First-principles data

When the (100) surface of PtNiGe2 (Pmn21) (7.2 Å film) is calculated with vdW-DF-cx, the work function Φ is 4.81 eV.

When the (100) surface plane of NbWGe₂Si₂ (C2/m, monoclinic) (4.1 Å thick) is calculated with r2SCAN meta-GGA, the work function Φ is 4.50 eV.